With r2SCAN meta-GGA, we obtain for In2PSb (space group I-42d, tetragonal) a directionally averaged hole effective mass (harmonic mean) of 0.080 m_0.